Simulation summary

crystal; system; functional; remark; lowest principal static dielectric constant; intermediate principal component of the diagonalized static dielectric tensor; max. principal static k-value
rutile TiO2 supercell (16 formula units) with 2 In and 1 W substituting for Ti atoms; lowest arrangement found, stress-free, space group P1, the ideal rutile cell's axes a ≤ b, single domain at 0 K and fixed strain; LDA; "the same calculation in r2SCAN+rVV10 missed its lab check; the rutile cell can't hold a distortion that may lower it; undoped rutile TiO2 comes out much too soft"; 67.6; 119; 203
La/Sc co-doped BaTiO3 perovskite (4 La replacing Ba and 4 Sc replacing Ti per 8 f.u.); one quasi-random cell, stress-free, space group Cc, pseudocubic axes a ≤ b ≤ c, single domain at 0 K and fixed strain; r2SCAN+rVV10 with PBEsol's Born charges and ε∞; "this method missed its lab check; the cell is polar, so this may be a frozen ferroelectric's response"; 44.5; 50.0; 53.6
perovskite BaTiO3 with K substituting for 2 Ba and 1 missing O per 8 formula units; lowest arrangement found, stress-free, space group Cm, pseudocubic axes a ≤ b ≤ c, single domain at 0 K and fixed strain; PBEsol; "the same calculation in r2SCAN+rVV10 missed its lab check; the cell is polar, so this may be a frozen ferroelectric's response"; 23.4; 48.6; 66.4
Ruddlesden-Popper Sr5Ti4O13 with 1 Sn for Ti in 2 formula units; stress-free, space group C2, the ideal Ruddlesden-Popper cell's axes a ≤ b, single domain at 0 K and fixed strain; r2SCAN+rVV10 with PBEsol's Born charges and ε∞; "this method missed its lab check; a very soft mode makes the permittivity uncertain along one axis; functionals disagree on whether it's polar"; 48.8; 269; 287
Nd/Al co-doped SrTiO3 perovskite (3 Nd replacing Sr and 3 Al replacing Ti per 8 f.u.); one quasi-random cell, stress-free, space group P1, pseudocubic axes a ≤ b ≤ c, single domain at 0 K and fixed strain; PBEsol; "the same calculation in r2SCAN+rVV10 missed its lab check; the cell is polar, so this may be a frozen ferroelectric's response; omits the quantum motion that keeps real SrTiO3 non-polar"; 45.8; 120; 152
W-doped anatase TiO2 (2 W on Ti sites and 1 Ti vacancy per 16 formula units); lowest arrangement found, stress-free, space group C2, the ideal anatase cell's axes a ≤ b, single domain at 0 K and fixed strain; LDA; the same calculation in r2SCAN+rVV10 missed its lab check; 23.0; 51.1; 54.1
Sr/Hf co-doped CaTiO3 perovskite (1 Sr replacing Ca and 1 Hf replacing Ti per 8 f.u.); one quasi-random cell, stress-free, space group P1, pseudocubic axes a ≤ b ≤ c, single domain at 0 K and fixed strain; PBEsol; "the same calculation in r2SCAN+rVV10 missed its lab check; the perovskite cell's tilts and polarity may come from its cation order; the cell is polar, so this may be a frozen ferroelectric's response; r2SCAN+rVV10 overestimates undoped CaTiO3's permittivity"; 92.5; 130; 235
anatase TiO2:La,V (1 La and 1 V at Ti sites, 16-formula-unit cell); lowest arrangement found, stress-free, space group P1, the ideal anatase cell's axes a ≤ b, single domain at 0 K and fixed strain; r2SCAN+rVV10 with PBEsol's Born charges and ε∞; "this method missed its lab check; the cell is polar, so this may be a frozen ferroelectric's response"; 29.4; 45.4; 54.7